formula & case & method & remark & density of atomic contacts across the interface between film-side N and electrode-side Mo [per nm²] & shortest distance from a film nitrogen atom to an electrode molybdenum atom [Å] & mean interfacial bond length between film N and electrode Mo [Å] & density of atomic contacts across the interface between film-side O and electrode-side Mo [per nm²] & shortest distance from a film oxygen atom to an electrode molybdenum atom [Å] & mean interfacial bond length between film O and electrode Mo [Å] \\
\hline
short-circuited Mo(110)/ZrO2(001)/Mo(110) capacitor with a polar Pca2_1 film & 8 cation planes thick, bcc Mo strained to fit the film, abrupt single-domain model, polarization counted from cubic fluorite, with 1/2 N added for each outermost cation at its top interface, polarized away from the top interface, at the interface that the polarization points away from & r2SCAN+rVV10 & not checked against measurements & 11.3 & 2.05 & 2.14 & 20.0 & 2.05 & 2.16 \\